| Crystal | Space group | Case | Functional | Remark | Result |
|---|---|---|---|---|---|
| Ta3RuSe8 | Cm | point defect I_Se (site 2 of 4), 1/16 substitution | rVV10 | doubtful: it relaxed to a cell whose proportions differ from the given one's by over 8% | density of electronic states g(E) within roughly 0.4 eV on either side of the Fermi level 0.384 states/eV per atom |
| In4Sn5 | C2/m | - | HSEsol | - | density of electronic states g(E) within roughly 0.2 eV on either side of the Fermi level 0.415 states/eV per atom |
| NaAlP2Se6 | - | point defect As_P in a sheet, 25% As substitution | evGW0@r2SCAN | - | theoretical largest energy gap near the Fermi level 4.075 eV; theoretical E_LUMO − E_HOMO 4.075 eV |
| Ga4Al2P3As3 | P-4m2 | In substituting for Ga (site 1 of 2), 1 in 16 | LDA | - | theoretical largest energy gap near the Fermi level 1.096 eV; theoretical E_LUMO − E_HOMO 1.096 eV |
| Pd13Te3 | Fd-3m | point defect S_Te (site 2 of 2), 1/6 substitution | r²SCAN | - | density of electronic states g(E) within roughly 0.4 eV on either side of the Fermi level 0.606 states/eV per atom |
| AgAl | Fmm2 | Cu substituting for Ag (site 2 of 4), 1 in 12 | HSE06 | - | energy of substitution -0.12 eV |
| FeIr2Zn | P4/mmm | point defect Cd_Zn, 1/8 substitution | PBEsol | - | energy of substitution 0.93 eV |
| A15 V3Au | - | point defect Ge_Au, 1/8 substitution | PBEsol+DMFT | - | highest long-lived on-site d-electron moment in the paramagnetic (PM) phase 0.558 Bohr magnetons; largest instantaneous d-electron local moment 1.991 Bohr magnetons |
| ordered BaPt2As0.75P0.25 | C222 | - | r²SCAN | - | avg. distance from As to its 4 NNs 2.418 Å |
| NiAg2Cu4 | I4mm | point defect Ni_Cu^{0} (next to 12 Cu and 1 Ni), supercell of 35 atoms | r²SCAN | - | mean outward NN displacement Δr around the defect -0.013 Å; max. displacement of host atoms 0.023 Å |
| Rh2ZnGe | Fm-3m | (110) surface, 8.4 Å film | optB88-vdW | - | density of electronic states g(E) within roughly 0.2 eV on either side of the Fermi level 0.511 states/eV per atom |
| Ca3Ag2Zn | P4/mmm | point defect Zr_Ca (next to 4 Ag and 4 Zn), 1/12 substitution | HSE06 | - | density of electronic states g(E) within roughly 0.4 eV on either side of the Fermi level 0.533 states/eV per atom |
| ordered GeS0.375Se0.5Te0.125 | Pm | point defect V_Ge^{0} (site 4 of 8), pure-element reservoirs, 32-atom supercell | LDA | doubtful: it includes the strain energy of another functional's geometry | formation energy 1.05 eV |
| KMnCl3(100) surface | P4/mbm | 10.3 Å thick film | PET-OMat-S (machine-learned potential) | not the ground state | E_surf 0.13 J m⁻² |
| SrZn11 | I4_1/amd | point defect Hg_Zn (site 1 of 3), 1/22 substitution | HSE06 | - | energy of substitution 0.03 eV |
| Mg2Ir2Li3Zn | C222 | - | TM | - | V/N 13.9 Å³/atom |
| V6IrAl | Pm-3 | point defect Ir_Al^{0}, pure-element reservoirs, 32-atom supercell | PBEsol | - | formation energy -0.99 eV |
| InGa6As6Sb | Cm | point defect Sn_Ga (site 5 of 6), 1/18 substitution | r2SCAN-L | doubtful: it includes the strain energy of another functional's geometry | energy of substitution 1.21 eV |
| Cd6TeSe5 | P1 | - | PBEsol | - | avg. distance from Se to its 4 NNs 2.666 Å |
| Zr11ScNb2Rh10 | Cm | - | r²SCAN | - | unit-cell edge length a 8.142 Å; b 13.80 Å; unit-cell parameter c 8.141 Å |
| Ga2Sn2Bi(101) surface | I4/mmm | 7.5 Å thick film | r2SCAN+rVV10 | doubtful | density of electronic states g(E) within roughly 0.2 eV on either side of the Fermi level 0.391 states/eV per atom |
| Nb5Ru3(110) surface | P4/mmm | 4.5 Å thick film | r²SCAN | - | density of electronic states g(E) within roughly 0.2 eV on either side of the Fermi level 1.159 states/eV per atom |
| Ti8Nb(110) surface | I4/mmm | 12.3 Å thick film | r²SCAN | - | ⟨dNN⟩ 2.813 Å; film thickness t from the outermost nuclear positions 10.09 Å; smallest interatomic separation 2.766 Å |
| PtNiAuGa | P4mm | - | HSE06 | - | density of electronic states g(E) within roughly 0.4 eV on either side of the Fermi level 0.260 states/eV per atom |